{"formula": "solid Ru(C11H19Si)2 (C11H19Si has SMILES CC1(C)C=C[C-]([Si](C)(C)C)C=C1)", "case": "hypothetical molecular crystal built by substitution into the Fe analogue's structure, P21/c, 8 f.u. per primitive cell", "xc": "PBE0-D4//rev-vdW-DF2", "remark": "the same calculation in rev-vdW-DF2 missed its lab check on differences between like compounds", "magnitude of the static lattice energy (vibrations neglected) [kJ mol⁻¹]": 100.4, "approximate solid-to-gas enthalpy change at 298 K (static energy change − 2RT) [kJ mol⁻¹]": 95.4, "D4 dispersion contribution to the static sublimation energy [kJ mol⁻¹]": 129.7}
{"formula": "H-terminated Si(100)-(2×1) with one H per dimer atom", "case": "reaction Si-H* + VO(OiPr)3 → Si-VO(OiPr)2* + iPrOH (ligand exchange on a hydrogen-ended surface), in-plane supercell area 1.18 nm²", "xc": "r2SCAN+rVV10", "remark": "crowded by its periodic images", "R(H-O) in the transition-state geometry, new bond [Å]": 1.08, "R(V-Si) in the transition-state geometry, new bond [Å]": 3.31, "R(Si-H) in the transition-state geometry, bond broken [Å]": 2.01, "R(V-O) in the transition-state geometry, bond broken [Å]": 1.95, "lower bound on the magnitude of the imaginary frequency at the transition state [cm^-1]": 294}
{"formula": "diamond-cubic Ge", "sg": "Fd-3m", "case": "Ag on Ge's site, at the measured lattice, charge +1", "xc": "DFT (r2SCAN)", "remark": "such values missed their lab check; the ground state's spin is unsure; one k-point can split like atoms by about 0.3 eV", "Ge 2p XPS binding energy shift from the pristine host (initial-state approximation, one atom 2.4 Å away from the defect center) [eV]": -0.64, "ΔE_B(Ge 2p) relative to the perfect crystal (initial state, mean of 3 atoms 2.5 Å from the defect centre) [eV]": 0.09, "initial-state Ge 2p core-level binding energy shift relative to the pristine crystal, averaged over 3 atoms at 4.0 Å from the defect center (lower value of 2 inequivalent site types at that distance) [eV]": -0.07, "initial-state Ge 2p core-level binding energy shift relative to the pristine crystal, averaged over 6 atoms at 4.0 Å from the defect center (higher value of 2 inequivalent site types at that distance) [eV]": 0.18, "ΔE_B(Ge 2p) relative to the perfect crystal (initial state, mean of 2 atoms 4.1 Å from the defect centre) [eV]": 0.03, "Ge 2p XPS binding energy shift from the pristine host (initial-state approximation, one atom 4.7 Å away from the defect center) [eV]": 0.12}
{"formula": "vacant N site near the interface of Si3N4 on both polar faces of Al0.25Ga0.75N", "case": "d = 5.5 Å into a-Si3N4 from the metal-polar (0001) Al0.25Ga0.75N interface (#1), 3 Si nearest neighbours", "xc": "hybrid DFT (HSE06)", "remark": "one site in one model; the defect moves or rebonds away from this site", "net spin magnetic moment in charge state -1 [μB]": 0.00, "smallest Si-Si interatomic distance across the vacant site (charge state -1) [Å]": 2.31}
{"formula": "polar Pca2₁ phase of Hf0.5Zr0.5O2 with 6.25 cat.% Lu and compensating vacancies on 1.56% of O sites", "case": "(111)-oriented film at +2% epitaxial strain, biaxial, one Hf15Zr15Lu2O63 special quasirandom structure, uniform switching in which polar layers become spacers and vice versa", "xc": "DFT-PBEsol", "remark": "the same calculation in r2SCAN+rVV10 missed its lab check; real films switch at far lower fields", "homogeneous-switching coercive field from the path's steepest slope, forward [MV/cm]": 7.5, "intrinsic coercive field from max. dE/dP along the path, backward switching [MV/cm]": 6.8}
{"formula": "CeO2(110)", "sg": "Fm-3m", "case": "fluorite phase, 15.4 Å slab model, atomic positions optimized in a (1×1) cell, cleaved between atomic layers separated by 1.92 Å, each face exposing cerium and oxygen, for the cerium lying 0.13 Å deeper than the outermost atom", "xc": "DFT (r2SCAN)", "remark": "may depend on the slab's thickness", "z − z_bulk (z along the outward surface normal) [Å]": -0.18, "in-plane displacement from the bulk position [Å]": 0.00, "net Bader charge [e]": 2.32, "d_min(Ce-O) [Å]": 2.212}
{"formula": "AlAs", "sg": "F-43m", "case": "compressed along the [111] axis, cell otherwise free to relax", "xc": "DFT (r2SCAN)", "remark": "past the first instability in r2SCAN", "elastic strain energy per atom under a compressive strain of 20% [meV per atom]": 413.8, "elastic strain energy per atom under a compressive strain of 22% [meV per atom]": 495.7, "elastic strain energy per atom under a compressive strain of 23.1% [meV per atom]": 543.7, "elastic strain energy per atom under a compressive strain of 24% [meV per atom]": 580.2, "elastic strain energy per atom under a compressive strain of 25% [meV per atom]": 622.6, "elastic strain energy per atom under a compressive strain of 26% [meV per atom]": 664.0}
{"formula": "amorphous In-Ga oxide (In:Ga = 3:1)", "case": "In atom (bonded to 6 O at 2.13 to 2.33 Å) (the higher in coupling of 2 such), defect-free, quenched sample 6", "xc": "HSE06 on r2SCAN geometries", "remark": "such values missed their lab check, which had only other elements; a learned potential made the glass", "C_Q (e²qQ/h) of ¹¹⁵In [MHz]": -108}